Ca1 Cu1 Sb1 (No. 194), (11-20) surface, d_slab = 6.6 Å
functional: HSE06 hybrid DFT
theoretical band-gap energy: 1.11 eV

Ba3CaMg4P4H4 (I4mm)
functional: AM05
remark: doubtful: it includes the strain energy of another functional's geometry
E_form: -0.82 eV per atom